Simulation summary

optB86b-vdW gives HfZr5N6 in P2/m (+2.4% biaxial strain in the (001) plane) a density of states within about 0.4 eV of the Fermi energy of 0.326 states/eV per atom.